Crystal, Functional, Remark, Ehrlich–Schwöbel barrier via atomic exchange (saddle-point energy at the step minus that on the terrace) [eV]
single molybdenum adatom at a close-packed step of Ta(110), r2SCAN+rVV10, this method missed its lab check on barriers; the program warned about an electronic state; the slab's magnetism may be an artefact, -0.428